At the DFT-PBEsol level, MgZn₄O₅ in R3m shows a lowest optical phonon at the zone centre (negative if imaginary) of 55.51 cm⁻¹.
According to PET-OMat-S+D3(BJ) (machine-learned potential), SnGeSSe₃ in P3m1 has a lowest optical phonon at the zone centre (negative if imaginary) of 27.10 cm⁻¹.
According to MACE-MPA-0 (machine-learned potential), Pb₂HfTiO₆ in P4mm has a lowest optical phonon at the zone centre (negative if imaginary) of 18.29 cm⁻¹.
At the PBE+D3(BJ) level, Ga₈Te₂Se₃S₃ in P3m1 shows a lowest optical phonon at the zone centre (negative if imaginary) of 14.29 cm⁻¹.
According to SCAN, Li₂NaBi in Fm3̄m (remark: doubtful) has a lowest optical phonon at the zone centre (negative if imaginary) of 156.7 cm⁻¹.
According to DFT-PBEsol, Mg₃SeTe₂ in Imm2 (+3% strain along [100], no Poisson relaxation) has a lowest optical phonon at the zone centre (negative if imaginary) of 52.62 cm⁻¹ and a mean electronic relative permittivity of 5.395.
At the DFT (LDA) level, half-Heusler TiPtGe in F-43m shows a lowest optical phonon at the zone centre (negative if imaginary) of 203.6 cm⁻¹, a mean electronic relative permittivity of 19.10, a long-wavelength refractive index (mean over directions) of 4.370 and a birefringence (extraordinary less ordinary index) of 0.000.
According to DFT-PBEsol, HfVN2 in P-6m2 (+1.2% biaxial strain in the (0001) plane) has a lowest optical phonon at the zone centre (negative if imaginary) of 149.4 cm⁻¹.
According to DFT-PBEsol, alpha-Si3N4 in P31c (-2.4% biaxial strain in the (0001) plane) has a lowest optical phonon at the zone centre (negative if imaginary) of 186.4 cm⁻¹ and a mean electronic relative permittivity of 4.310. Experimentally, unstrained Si3N4 (amorphous) has an electronic permittivity of 3.8.
According to PET-MAD-S 1.6 (machine-learned potential), Heusler LuCu₂In (pressurized to 5 GPa) has a lowest optical phonon at the zone centre (negative if imaginary) of 133.2 cm⁻¹.
At the DFT-PBEsol level, spinel-type lithium molybdate shows a lowest optical phonon at the zone centre (negative if imaginary) of 123.5 cm⁻¹, a mean electronic relative permittivity of 3.538, a long-wavelength refractive index (mean over directions) of 1.881 and a birefringence (extraordinary less ordinary index) of 0.000.
According to PET-OMAD-S (machine-learned potential), NbTi₃Ge₄ in Pmmm has a lowest optical phonon at the zone centre (negative if imaginary) of -39.59 cm⁻¹.
At the GFN1-xTB (tight binding) level, CSi3 in R3m shows a lowest optical phonon at the zone centre (negative if imaginary) of 133.7 cm⁻¹.
At the MACE-MPA-0 (machine-learned potential) level, WTaAl₄ in Imma shows a lowest optical phonon at the zone centre (negative if imaginary) of 61.23 cm⁻¹.
According to DFT (LDA), Sc₂InN₃ in P3̄m1 (under biaxial strain of +1% in the (0001) plane) has a lowest optical phonon at the zone centre (negative if imaginary) of 120.7 cm⁻¹ and a mean electronic relative permittivity of 9.544.
At the PET-MAD-S 1.6 (machine-learned potential) level, HfSi₅C₆ in P3m1 shows a lowest optical phonon at the zone centre (negative if imaginary) of 45.28 cm⁻¹.